Simulation summary

| Crystal | Space group | System | Functional | Result |
|---|---|---|---|---|
| ordered InAl$_{0.5}$Ga$_{0.5}$MgO$_4$ | Pm | under uniaxial strain of +3% in the [001] direction | DFT-PBE | E(ε) − E(0) 5.322 meV/atom; longitudinal stress in uniaxial tension (+) or compression (−) 5.027 GPa |
| KNO2 | Imm2 | - | DFT-r2SCAN | calculated bandgap 2.87 eV |